Computed values

Within r²SCAN, Rh$_2$SiSb (space group Pmn2$_1$, no. 31) is found to have an interband ε2 (3 eV) of 15 and an interband ε2 (5 eV) of 11. Pd$_5$In$_2$Sb (space group I4/mmm, no. 139) was studied in r²SCAN, where its interband ε2 (3 eV) equals 9.0 and its interband ε2 (5 eV) equals 7.2. Within r²SCAN, PtGaSi (space group P4/nmm, no. 129) is found to have an interband ε2 (0.5 eV) of 52, an interband ε2 (0.75 eV) of 29, an interband ε2 (1 eV) of 22, an interband ε2 (1.25 eV) of 17, an interband ε2 (1.5 eV) of 11 and an interband ε2 (2 eV) of 8.1. Ca$_4$Y$_3$S$_8$ (space group C2/m, no. 12) was studied in r²SCAN, where its interband ε2 (0.5 eV) equals 0.04, its interband ε2 (0.75 eV) equals 0.02, its interband ε2 (1 eV) equals 0.01, its interband ε2 (1.25 eV) equals 0.12, its interband ε2 (1.5 eV) equals 0.19 and its interband ε2 (2 eV) equals 0.15. Within r²SCAN, HfTe (space group P$\bar{6}$m2, no. 187) is found to have an interband ε2 (0.5 eV) of 23, an interband ε2 (0.75 eV) of 19, an interband ε2 (1 eV) of 18, an interband ε2 (1.25 eV) of 20, an interband ε2 (1.5 eV) of 24 and an interband ε2 (2 eV) of 16. Within r²SCAN, La2RuIr3P4 (space group P-4m2) is found to have an interband ε2 (0.5 eV) of 30, an interband ε2 (0.75 eV) of 24, an interband ε2 (1 eV) of 21, an interband ε2 (1.25 eV) of 18, an interband ε2 (1.5 eV) of 15 and an interband ε2 (2 eV) of 14. Within r²SCAN, VNi$_3$Al$_2$ (space group P4/mmm, no. 123) is found to have an interband ε2 (0.5 eV) of 91, an interband ε2 (0.75 eV) of 50, an interband ε2 (1 eV) of 31, an interband ε2 (1.25 eV) of 20, an interband ε2 (1.5 eV) of 16 and an interband ε2 (2 eV) of 14. Within r²SCAN, Sr2Cu3AgGa4 (space group P-4m2) is found to have an interband ε2 (3 eV) of 4.4 and an interband ε2 (5 eV) of 5.7. VWRhIr (space group I-4m2) was studied in r²SCAN, where its interband ε2 (3 eV) equals 28 and its interband ε2 (5 eV) equals 12. Sr2ZnIn3 (space group Pmm2) was studied in r²SCAN, where its interband ε2 (3 eV) equals 11 and its interband ε2 (5 eV) equals 4.1. Within r²SCAN, Ag$_3$Te$_2$Se (space group Immm, no. 71) is found to have an interband ε2 (0.5 eV) of 74, an interband ε2 (0.75 eV) of 34, an interband ε2 (1 eV) of 13, an interband ε2 (1.25 eV) of 5.1, an interband ε2 (1.5 eV) of 2.2 and an interband ε2 (2 eV) of 0.78. Mg$_8$PtSn$_2$ (space group Immm, no. 71) was studied in r²SCAN, where its interband ε2 (3 eV) equals 14 and its interband ε2 (5 eV) equals 3.4. LaCuGa$_2$ (space group Cmmm, no. 65) was studied in r²SCAN, where its interband ε2 (3 eV) equals 11 and its interband ε2 (5 eV) equals 9.1. SrAu$_2$Ga (space group R$\bar{3}$m, no. 166) was studied in r²SCAN, where its interband ε2 (0.5 eV) equals 29, its interband ε2 (0.75 eV) equals 14, its interband ε2 (1 eV) equals 12, its interband ε2 (1.25 eV) equals 8.6, its interband ε2 (1.5 eV) equals 6.9 and its interband ε2 (2 eV) equals 6.7. MnAl$_5$ (space group P$\bar{6}$2m, no. 189) was studied in r²SCAN, where its interband ε2 (3 eV) equals 23 and its interband ε2 (5 eV) equals 6.5. FePd$_2$Au (space group P4/mmm, no. 123) was studied in r²SCAN, where its interband ε2 (0.5 eV) equals 41, its interband ε2 (0.75 eV) equals 70, its interband ε2 (1 eV) equals 58, its interband ε2 (1.25 eV) equals 63, its interband ε2 (1.5 eV) equals 56 and its interband ε2 (2 eV) equals 31.